Computed values

DD-PBE0 on HSE06 geometries predicts that Cu on Hf's site in monoclinic HfO2 (P21/c) (charge -1, spin 1, about C1 symmetry, nucleus: O with 3 Hf at 2.13 to 2.22 Å and 1 Cu at 2.15 Å, 2.15 Å from the atom with the most spin) (remark: the ground state is unsure) has a ¹⁷O isotropic hyperfine coupling constant of -17.3 MHz, a ¹⁷O anisotropic HFCC A_aniso (A∥ = A_iso + 2A_aniso) of -8.95 MHz, a nuclear quadrupole coupling constant of ¹⁷O of -2.00 MHz and an integrated spin magnetization in the atom's Voronoi volume of 0.105 electrons.

PBEsol on HSE06 geometries gives a copper interstitial defect in low quartz (SiO₂) (charge +2, spin 1/2, about C1 symmetry, nucleus: O with 2 Si at 1.65 to 1.67 Å and 1 Cu at 2.26 Å, 2.26 Å from the atom with the most spin) a ¹⁷O isotropic hyperfine coupling constant of -19.4 MHz, a ¹⁷O anisotropic HFCC A_aniso (A∥ = A_iso + 2A_aniso) of -9.49 MHz and an integrated spin magnetization in the atom's Voronoi volume of 0.053 electrons.